Calculated properties

1. F6 Rb2 Rh1 [P-3m1, No. 164]: HSE12 theoretical energy gap between occupied and unoccupied states 2.933 eV, largest local magnetic moment (spin contribution) 0.826 Bohr magnetons
2. Al6 Co1 Cu2 Rh1 [P3m1, No. 156], Fe-on-Al substitution (Fe<sub>Al</sub>) (next to 6 Al, 1 Co, 1 Cu and 3 Rh), 1 in 18: HSEsol density of electronic states g(E) within roughly 0.4 eV on either side of the Fermi level 0.258 states/eV per atom, degree of spin polarisation around E<sub>F</sub> -25.86 %, net magnetic moment of the simulation cell (spin only) 6.68 Bohr magnetons, largest local magnetic moment (spin contribution) 3.580 Bohr magnetons